| Crystal | Symmetry | System | Method | Remark | Result | observed |
|---|---|---|---|---|---|---|
| AuPdSb2 | P-3m1 | (10-10) facet, 14.7 Å thick film | DFT-r2SCAN | - | surface energy 0.56 J/m2 | - |
| Co6HfZn5 | - | (010) slab, ~12 Å thick ({110} of the parent cubic lattice), outermost Zn replaced by In | N12 | doubtful | work function 4.11 eV | - |
| AcNaPo2 | R-3m | (11-20) facet, 12.0 Å thick film | DFT-PBEsol | - | surface energy 0.56 J/m2 | - |
| Mg3N4W | C2/m | - | DFT-PBEsol | - | volume 12.0 Å³/atom | - |
| Ca2NiSn2 | C2/m | - | DFT-r2SCAN | - | lattice constant a 11.15 Å; lattice constant b 4.547 Å; lattice constant c 10.99 Å | - |
| GeS2 (germanium disulfide) | P4_2/nmc | Cd_Ge defect, substitution level 1/8 | EV93 | - | calculated widest gap near the Fermi level 1.590 eV; calculated gap between filled and empty levels 0.000 eV | undoped GeS2 (phase not stated): band gap = 3.4 eV |
| O4RuW | Cmmm | (100) facet, 13.5 Å thick film | DFT-PBEsol | - | density of states within about 0.2 eV of the Fermi level 0.529 states/eV per atom | - |
| AlInMgTe4 | Ama2 | - | AM05 | doubtful: it includes the strain energy of another functional's geometry | energy of mixing from MgAl2Te4 and MgIn2Te4 in the Ama2 structure 4.811 meV/atom | - |
| Ge2PtSe2Te2 | C2/m | isolated sheet, 3-layer | TASK | - | calculated band gap 0.84 eV | - |
| Cu4Mg5Rh | P4/mmm | Al_Mg defect (site 2 of 3), substitution level 1/20 | r2SCAN+rVV10 | doubtful | substitution energy -0.50 eV | - |
| ordered Ga0.25Al0.75P0.75As0.25 | P3m1 | - | HISS | - | calculated band gap 2.54 eV | - |
| ordered MgS0.5Se0.5 | I-42d | I_S defect, 25% I doping | DFT-PBEsol | - | net spin moment of the cell 0.957 μB; largest spin moment on one atom 0.050 μB | - |
| Ag5Sn | C2/m | - | TPSS | - | density of states within about 0.4 eV of the Fermi level 0.267 states/eV per atom | - |
| CoSiTa | F-43m | Hf_Ta defect, substitution level 1/8 | PET-OMat-S (machine-learned potential) | - | substitution energy -0.33 eV | - |
| Al3NiRhRu | P4mm | - | HISS | - | density of states within about 0.4 eV of the Fermi level 0.171 states/eV per atom | - |
| La2Cu3Ga4Al | P-4m2 | - | DFT-HSE06 | - | density of states within about 0.4 eV of the Fermi level 0.381 states/eV per atom | - |
| Cu2GeHgSe2Te2 | C2 | I_Te defect, substitution level 1/8 | r2SCAN+SOC | - | density of states within about 0.4 eV of the Fermi level 0.143 states/eV per atom | - |
| Cd5STe2Se2 | Cm | - | DFT-r2SCAN | - | formation energy -0.54 eV/atom | - |
| In4IrRh2Sr | C2/m | - | DFT-HSE06 | - | volume 21.5 Å³/atom | - |
| ordered BeSn0.5Si0.5As2 | I-4 | - | PET-OMat-S (machine-learned potential) | - | shear modulus (Hill average) 46.22 GPa; Young's modulus (Hill average) 112.6 GPa; elastic constant C11 109.8 GPa; elastic constant C12 45.65 GPa; elastic constant C13 44.25 GPa; elastic constant C33 111.6 GPa | - |
| Au2Nb | P6/mmm | - | vdW-DF-cx | - | density of states within about 0.4 eV of the Fermi level 0.383 states/eV per atom | - |
| Hf2Zr3C5 | C2/m | - | SevenNet-0 (machine-learned potential) | - | formation energy -0.92 eV/atom | - |
| GaZr2 | P6_3/mmc | - | DFT-r2SCAN | - | density of states within about 0.2 eV of the Fermi level 0.879 states/eV per atom | - |
| CrFe3V4 | P4/mmm | Va_Fe^0 defect (8-fold site), 32-site supercell | PBEsol+DMFT | - | largest lasting moment of a d shell in the paramagnet 0.604 μB; largest instantaneous moment of a d shell 1.889 μB | - |